{"formula": "a-Al2O3 with an OH site density of 7.2 sites/nm²", "case": "reaction O-H* + MoO2Cl2 → O-MoO2Cl* + HCl at a full inhibitor layer of (dimethylamino)trimethylsilane (bound by SiMe3(NMe2) + H* → SiC3H9* + C2H7N; 2.7 per nm²), less one molecule per cell,, 1.11 nm² cell, gas at 10 Pa", "xc": "transition-state theory on rev-vdW-DF2//r2SCAN+rVV10", "remark": "not checked against measurements; one patch of a glass that a learned potential made; the slab has a lower form; with estimated vibrations", "base-10 logarithm of the per-site net rate in s⁻¹ at 250 °C, assuming no competing reactions": 4.2, "base-10 logarithm of the per-site net rate in s⁻¹ at 400 °C, assuming no competing reactions": 3.9, "base-10 logarithm of the per-site net rate in s⁻¹ at 550 °C, assuming no competing reactions": 3.4}
{"formula": "a-SiO2 with an OH site density of 4.1 sites/nm²", "case": "reaction O-H* + Ru(EtCp)(dmpd) → O-Ru(EtCp)* + Hdmpd (Ru(EtCp)(dmpd) = (2,4-dimethylpentadienyl)(ethylcyclopentadienyl)ruthenium) at a full inhibitor layer of (dimethylamino)trimethylsilane (bound by SiMe3(NMe2) + H* → SiC3H9* + C2H7N; 2.8 per nm²), less one molecule per cell,, 1.45 nm² cell, gas at 10 Pa", "xc": "transition-state theory on rev-vdW-DF2//r2SCAN+rVV10", "remark": "not checked against measurements; from a constrained structure, not a true saddle; one patch of a glass that a learned potential made; the slab has a lower form; the top may be a constrained point on the way into the layer; with estimated vibrations", "base-10 logarithm of the per-site net rate in s⁻¹ at 150 °C, assuming no competing reactions": -16.5, "base-10 logarithm of the per-site net rate in s⁻¹ at 250 °C, assuming no competing reactions": -13.7, "base-10 logarithm of the per-site net rate in s⁻¹ at 350 °C, assuming no competing reactions": -11.7}
{"formula": "bare Ru(0001)", "case": "reaction Ru(EtCp)2 → C14H17Ru* + H* (by C-H scission; Ru(EtCp)2 = bis(ethylcyclopentadienyl)ruthenium) at a full inhibitor layer of pyridine (bound by pyridine → pyridine*; 2.5 per nm²), less one molecule per cell,, 1.57 nm² cell, gas at 10 Pa", "xc": "transition-state theory on optB88-vdW//r2SCAN+rVV10", "remark": "not checked against measurements; assumes that the H is carried off; with estimated vibrations", "base-10 logarithm of the per-site net rate in s⁻¹ at 150 °C, assuming no competing reactions": -0.2, "base-10 logarithm of the per-site net rate in s⁻¹ at 250 °C, assuming no competing reactions": 0.1, "base-10 logarithm of the per-site net rate in s⁻¹ at 350 °C, assuming no competing reactions": -0.1}
{"formula": "bare W(110)", "case": "reaction Hf(NMe2)4 → Hf(NMe2)3* + NMe2* (Hf(NMe2)4 = tetrakis(dimethylamido)hafnium) at a full inhibitor layer of HCOOH (bound by HCOOH → CHO2* + ½ H2; 7.4 per nm²), 1.48 nm² cell, gas at 10 Pa", "xc": "transition-state theory on optB88-vdW//r2SCAN+rVV10", "remark": "not checked against measurements; from a constrained structure, not a true saddle; the final products' energy is unknown; the inhibitors move aside, over an unknown barrier; with estimated vibrations", "base-10 logarithm of the per-site net rate in s⁻¹ at 150 °C, assuming no competing reactions": -36.5, "base-10 logarithm of the per-site net rate in s⁻¹ at 250 °C, assuming no competing reactions": -30.9, "base-10 logarithm of the per-site net rate in s⁻¹ at 350 °C, assuming no competing reactions": -27.0}